Simulation summary

Compound, Space group, Case, experimental value, Method, Remark, Surface energy [J/m2]
BaPbSn2S4, C2/m, "(010) surface, 6.3 Å film", -, DFT (PBEsol), -, 0.53
(0001)-oriented beta-Si3N4 surface, #176, film thickness 7.3 Å, "Si3N4 (phase not stated): mean surface energy = 1.8 J/m² (powder, clean, not oxidised)", DFT (PBEsol), -, 2.88
(100)-oriented Ag2NiSn surface, #129, film thickness 6.3 Å, -, WC, doubtful: it includes the strain energy of another functional's geometry, 1.14
(10-10)-oriented 2H-AlP surface, -, film thickness 10.0 Å, -, DFT-LDA, -, 0.98
(100)-oriented Ga6P3Sb2As surface, #5, film thickness 12.3 Å, -, r2SCAN+SOC, doubtful: it includes the strain energy of another functional's geometry, 0.62
(11-20)-oriented TiSiC2 surface, #156, film thickness 6.5 Å, -, RPBE, doubtful: it includes the strain energy of another functional's geometry, 1.68
(001)-oriented B1 ZnO surface, -, film thickness 6.4 Å, -, DFT (PBE), -, 0.60
(110)-oriented RuIr surface, #123, film thickness 5.7 Å, -, DFT-LDA, doubtful: it includes the strain energy of another functional's geometry, 3.68
(001)-oriented BaSi surface, #63, film thickness 16.4 Å, -, DFT (PBEsol), -, 0.60
(010)-oriented ordered Zr0.5Hf0.5O2 surface, #11, film thickness 5.2 Å, -, PET-MAD-S 1.6+D3(BJ) (machine-learned potential), -, 2.15
(100)-oriented Mg3F2Br4 surface, #139, film thickness 15.4 Å, -, PET-MAD-S 1.6 (machine-learned potential), -, 0.16
(001)-oriented B1 KF surface, -, film thickness 8.1 Å, -, SevenNet-l3i5+D3(BJ) (machine-learned potential), -, 0.34
(001)-oriented ThPd surface, #62, film thickness 8.7 Å, -, PET-OMat-S (machine-learned potential), -, 1.27
(110)-oriented α-Ca surface, -, film thickness 9.8 Å, -, r2SCAN meta-GGA, -, 0.58
(100)-oriented NbWO4 surface, #113, film thickness 4.9 Å, -, DFT (PBE), doubtful: it includes the strain energy of another functional's geometry, 1.36
(110)-oriented CsCl-type CsI surface, #221, film thickness 9.9 Å, -, DFT (PBE), -, 0.11
(11-20)-oriented In2AlP2Sb surface, #164, film thickness 5.7 Å, -, r2SCAN meta-GGA, -, 0.61
(10-11)-oriented trigonal Te surface, #154, film thickness 8.5 Å, -, PET-OMat-S (machine-learned potential), -, 0.25
scrutinyite (PbO2), -, "(100) slab, film thickness 10.1 Å", -, DFT (PBE), doubtful: it includes the strain energy of another functional's geometry, 1.27
(100)-oriented YNbO4 surface, #4, film thickness 10.2 Å, -, SevenNet-0+D3(BJ) (machine-learned potential), -, 1.20
thenardite (Na2SO4), Fddd, "(001) surface, 15.4 Å film", -, SCAN, doubtful: it includes the strain energy of another functional's geometry, 0.41
(010)-oriented LuSc2N3 surface, #71, film thickness 9.2 Å, -, DFT (PBE), -, 1.14
(001)-oriented AlTaO4 surface, #12, film thickness 6.2 Å, -, DFT (PBE), doubtful: it includes the strain energy of another functional's geometry, 0.70
(10-10)-oriented CV2 surface, #164, film thickness 9.9 Å, -, DFT (PBEsol), -, 3.55
(11-20)-oriented B4N3P surface, #156, film thickness 4.0 Å, -, r2SCAN meta-GGA, doubtful: it includes the strain energy of another functional's geometry, 0.88
(001)-oriented rocksalt TlBr surface, -, film thickness 10.2 Å, -, SevenNet-l3i5 (machine-learned potential), -, 0.07
(010)-oriented PdNiGe2 surface, #26, film thickness 6.0 Å, -, r2SCAN meta-GGA, -, 1.54
(11-20)-oriented YInTeSe surface, #160, film thickness 4.2 Å, -, DFT (PBEsol), -, 0.45
(110)-oriented KAg3Se2 surface, #12, film thickness 12.7 Å, -, SCAN, doubtful: it includes the strain energy of another functional's geometry, 0.30
KScSTe, R3m, "(11-20) surface, 4.1 Å film", -, PET-OMat-S (machine-learned potential), -, 0.20
(11-20)-oriented CdSiNSb surface, #156, film thickness 5.9 Å, -, SevenNet-0 (machine-learned potential), -, 0.32
(10-10)-oriented Au2CuSn3 surface, #164, film thickness 3.7 Å, -, DFT (PBEsol), -, 0.67